Relaxed structures from a DFT study of these cases:
- solid La(C5HMe4)3 (C5HMe4 has SMILES Cc1c(C)c(C)[cH-]c1C); molecular crystal, hypothetical packing copied from the Ce analogue
- gaseous La(C5HMe4)3 (C5HMe4 has SMILES Cc1c(C)c(C)[cH-]c1C); hypothetical packing copied from the Ce analogue

They can include metastable forms, forms that only their symmetry keeps from distorting, and reference structures, such as a clean host or a free molecule. Many lattices were held, and may come from another functional.

The crystal (LaC27H39), relaxed in rev-vdW-DF2 with the lattice free:
{"group": "R-3", "cell": {"a": 15.625, "c": 16.417}, "sites": [["C", "18f", 0.0024, 0.8236, 0.2488], ["C", "18f", 0.0074, 0.2359, 0.3456], ["C", "18f", 0.0075, 0.2346, 0.1512], ["C", "18f", 0.0256, 0.1859, 0.5933], ["C", "18f", 0.0262, 0.1836, 0.909], ["C", "18f", 0.0525, 0.8521, 0.7943], ["C", "18f", 0.053, 0.852, 0.7076], ["C", "18f", 0.0542, 0.1851, 0.6806], ["C", "18f", 0.0544, 0.1845, 0.8214], ["H", "18f", 0.007, 0.2149, 0.4097], ["H", "18f", 0.0137, 0.1166, 0.9426], ["H", "18f", 0.0213, 0.7123, 0.6554], ["H", "18f", 0.0273, 0.6312, 0.5326], ["H", "18f", 0.0284, 0.2129, 0.0939], ["H", "18f", 0.0404, 0.1371, 0.554], ["H", "18f", 0.042, 0.8125, 0.0854], ["H", "18f", 0.0421, 0.4514, 0.8472], ["H", "18f", 0.0533, 0.838, 0.4125], ["H", "18f", 0.0545, 0.4729, 0.9924], ["H", "18f", 0.0675, 0.2607, 0.5663], ["H", "18f", 0.0767, 0.8342, 0.2481], ["H", "18f", 0.0855, 0.2474, 0.942], ["La", "6c", 0, 0, 0.2478]]}

A free molecule (27 C, 39 H and 1 La atoms), relaxed in rev-vdW-DF2:
67
pbc="F F F"
H 0.603 -2.539 3.245
H -1.048 -3.196 3.258
H -0.12 -3.186 1.755
H -0.054 2.733 3.141
H -0.906 3.125 1.631
H -1.815 2.964 3.137
H 2.936 -2.347 -1.791
H 3.845 -2.656 -0.296
H 2.104 -2.95 -0.341
H 2.279 2.925 -1.894
H 1.318 3.361 -0.464
H 3.077 3.504 -0.417
H -2.554 -3.021 -1.298
H -1.646 -3.389 -2.781
H -0.805 -3.33 -1.229
H -3.211 2.25 -1.402
H -1.591 2.981 -1.353
H -2.414 2.771 -2.901
H -2.689 -2.929 1.072
H -3.783 -2.215 2.269
H -3.825 -1.649 0.592
H -4.221 1.305 2.2
H -4.116 0.682 0.546
H -3.33 2.219 0.971
H 2.697 -2.236 2.164
H 4.132 -1.226 2.405
H 2.611 -0.796 3.202
H 3.693 2.294 2.336
H 2.321 1.535 3.156
H 2.056 2.911 2.063
H 0.954 -2.556 -3.084
H 0.308 -1.839 -4.57
H 1.65 -1.051 -3.725
H -0.13 1.681 -4.639
H 1.359 1.279 -3.771
H 0.313 2.591 -3.185
H 0.641 0.144 3.291
H 2.51 0.269 -2.211
H -3.15 -0.414 -1.079
C -0.331 -2.597 2.669
C -0.971 2.537 2.569
C 2.895 -2.261 -0.697
C 2.255 2.873 -0.797
C -1.604 -2.844 -1.822
C -2.244 2.291 -1.922
C -3.148 -1.981 1.393
C -3.544 1.2 1.331
C 3.035 -1.193 2.267
C 2.639 1.988 2.205
C 0.708 -1.597 -3.567
C 0.311 1.583 -3.629
C -0.301 0.017 2.76
C 2.522 0.292 -1.124
C -2.222 -0.309 -1.637
C -0.873 -1.226 2.38
C -1.159 1.065 2.335
C 2.675 -0.836 -0.275
C 2.389 1.455 -0.32
C -1.373 -1.375 -2.038
C -1.659 0.916 -2.083
C -2.12 -0.947 1.745
C -2.296 0.465 1.717
C 2.675 -0.363 1.071
C 2.499 1.049 1.044
C -0.291 -0.808 -2.775
C -0.467 0.604 -2.803
La 0 0 0
